Q: What does r²SCAN+rVV10 give for initially bare Pt(110), after adsorbing 1.1 Cl per nm² (0.87 nm² cell) (remark: from a provisional projection; its electronic state is in doubt; r2SCAN+rVV10's magnetism here may be an artefact)?
A: The ICOHP(Cl-Pt), mean for added Cl bonded to 2 Pt is -2.30 eV and the mean Cl-Pt bond order (ICOBI) for added Cl bonded to 2 Pt is 0.34.